α-cristobalite SiO2(101) surface with 4.9 single silanol groups per nm², O atom (in C3H8AlO2; bonded to C and Al; accepting an H bond from O) of the adsorbed product of the step O-AlMe(OiPr)* + H2O → O-Al(OH)(OiPr)* + CH4 (earlier: AlMe2(OiPr) monomer binds at O-H and loses Me as CH4), coverage 0.61 × 10¹⁴ cm⁻² / r2SCAN+rVV10 (remark: the product may have lower forms) / bond distance R(O–C) 1.44 Å / bond distance R(O–Al) 1.73 Å / length of the hydrogen bond accepted from oxygen, measured between H and the acceptor 1.58 Å / perpendicular height above the outermost heavy atom of the adsorbate-free substrate 1.2 Å